Crystal, Space group, Theory, Result
AlAcNa2H8, P2/m, r²SCAN, nearest neighbours (Al–H) 1.70 Å; nearest neighbours (Na–H) 2.11 Å; nearest neighbours (Ac–H) 2.54 Å
ZnIr3Hf4, I4/mmm, r²SCAN, nearest neighbours (Hf–Ir) 2.67 Å; nearest neighbours (Hf–Zn) 2.85 Å
BiBa6Sb2As, P21/c, r2SCAN+rVV10, nearest neighbours (Ba–As) 3.19 Å; nearest neighbours (Ba–Bi) 3.40 Å; nearest neighbours (Ba–Sb) 3.45 Å
Ir9RuFe2, P4/mmm, r²SCAN, nearest neighbours (Fe–Ir) 2.67 Å; nearest neighbours (Ir–Ir) 2.69 Å; nearest neighbours (Ru–Ir) 2.69 Å
C4H14F4N2Si, P21/c, r2SCAN+rVV10, nearest neighbours (N–H) 1.02 Å; nearest neighbours (H–C) 1.09 Å; nearest neighbours (Si–F) 1.68 Å
In3Y2, Fdd2, r²SCAN, nearest neighbours (In–In) 3.00 Å; nearest neighbours (Y–In) 3.20 Å
SnPu2KBr8, P2/m, r2SCAN+rVV10, nearest neighbours (Pu–Br) 2.91 Å; nearest neighbours (Sn–Br) 2.94 Å; nearest neighbours (K–Br) 3.16 Å
Tl3Cr2VSe6, C2/m, r²SCAN, nearest neighbours (Cr–Se) 2.58 Å; nearest neighbours (V–Se) 2.59 Å; nearest neighbours (Tl–Se) 3.23 Å
Ti3V2Mn3, Immm, r²SCAN, nearest neighbours (V–Mn) 2.41 Å; nearest neighbours (Ti–Mn) 2.52 Å
NiZrGe2, P4/nmm, r²SCAN, nearest neighbours (Ni–Ge) 2.38 Å; nearest neighbours (Ge–Ge) 2.67 Å; nearest neighbours (Zr–Ge) 2.82 Å
MgLaCa, I4mm, r²SCAN, nearest neighbours (Ca–Mg) 3.42 Å; nearest neighbours (La–Mg) 3.44 Å
BiYK2Te4, P2/m, r2SCAN+rVV10, nearest neighbours (Y–Te) 3.10 Å; nearest neighbours (Bi–Te) 3.14 Å; nearest neighbours (K–Te) 3.47 Å